First-principles data

A Zn-for-Mg substitution in Ca<sub>2</sub>Mg<sub>3</sub>Pd (space group R-3m, rhombohedral) (16.7% Zn substitution) was studied in r2SCAN+rVV10, where its DOS within ~0.4 eV of E<sub>F</sub> equals 0.571 states/eV per atom.